## monoclinic Ca$_{2}$Sc$_{3}$Se$_{6}$ [C2/m]
MACE-MPA-0 (machine-learned potential) results
isotropic shear modulus μ (Hill approximation): 32.60 GPa
polycrystalline Young's modulus (Hill): 79.00 GPa
Poisson's ratio (Voigt–Reuss–Hill average): 0.211
polycrystalline longitudinal sound velocity: 4.611 km s⁻¹
S-wave velocity of the polycrystalline material: 2.789 km s⁻¹
Debye temperature Θ$_{D}$ from the average sound velocity: 314.7 K

## rhombohedral Pb$_{7}$Se$_{3}$Te$_{4}$ [R-3m], R-3m configuration, 43% heteroatomic pairs
MACE-MPA-0 (machine-learned potential) results
isotropic shear modulus μ (Hill approximation): 21.30 GPa
polycrystalline Young's modulus (Hill): 54.41 GPa
ΔE vs. R3m order: -0.751 meV/atom
Poisson's ratio (Voigt–Reuss–Hill average): 0.277
polycrystalline longitudinal sound velocity: 2.964 km s⁻¹
S-wave velocity of the polycrystalline material: 1.646 km s⁻¹

## trigonal PbHgSe$_{2}$ [P3m1]
PET-MAD-S 1.6 (machine-learned potential) results
isotropic shear modulus μ (Hill approximation): 12.21 GPa
polycrystalline Young's modulus (Hill): 33.12 GPa
Poisson's ratio (Voigt–Reuss–Hill average): 0.356
polycrystalline longitudinal sound velocity: 2.652 km s⁻¹
S-wave velocity of the polycrystalline material: 1.253 km s⁻¹
Debye temperature Θ$_{D}$ from the average sound velocity: 134.8 K

## Hg3Zn2Te5 [Cm]
PET-OMat-S (machine-learned potential) results
isotropic shear modulus μ (Hill approximation): 16.23 GPa
polycrystalline Young's modulus (Hill): 42.29 GPa
Poisson's ratio (Voigt–Reuss–Hill average): 0.303
polycrystalline longitudinal sound velocity: 2.918 km s⁻¹
S-wave velocity of the polycrystalline material: 1.552 km s⁻¹
Debye temperature Θ$_{D}$ from the average sound velocity: 159.7 K

## trigonal Fe$_{7}$SnAl$_{4}$ [P-3m1]
MACE-MPA-0 (machine-learned potential) results
isotropic shear modulus μ (Hill approximation): 69.94 GPa
polycrystalline Young's modulus (Hill): 181.7 GPa
elastic stiffness constant C$_{11}$: 273.8 GPa
elastic stiffness constant C$_{12}$: 102.2 GPa
elastic stiffness constant C$_{13}$: 83.93 GPa
elastic stiffness constant C$_{33}$: 270.4 GPa

## trigonal IrAlCoCu [P3m1]
SevenNet-l3i5 (machine-learned potential) results
isotropic shear modulus μ (Hill approximation): 67.10 GPa
polycrystalline Young's modulus (Hill): 180.0 GPa
elastic stiffness constant C$_{11}$: 316.3 GPa
elastic stiffness constant C$_{12}$: 167.9 GPa
elastic stiffness constant C$_{13}$: 112.8 GPa
elastic stiffness constant C$_{33}$: 288.9 GPa

## orthorhombic Mo$_{4}$Au [Fmmm]
EAM (force field) results
isotropic shear modulus μ (Hill approximation): 80.54 GPa
polycrystalline Young's modulus (Hill): 214.7 GPa
Poisson's ratio (Voigt–Reuss–Hill average): 0.333
polycrystalline longitudinal sound velocity: 5.175 km s⁻¹
S-wave velocity of the polycrystalline material: 2.589 km s⁻¹
Debye temperature Θ$_{D}$ from the average sound velocity: 342.8 K

## monoclinic PbMgAsO$_{4}$F [C2/c]
SevenNet-0 (machine-learned potential) results
isotropic shear modulus μ (Hill approximation): 25.77 GPa
polycrystalline Young's modulus (Hill): 69.61 GPa
Poisson's ratio (Voigt–Reuss–Hill average): 0.351
polycrystalline longitudinal sound velocity: 4.399 km s⁻¹
S-wave velocity of the polycrystalline material: 2.109 km s⁻¹
Debye temperature Θ$_{D}$ from the average sound velocity: 293.3 K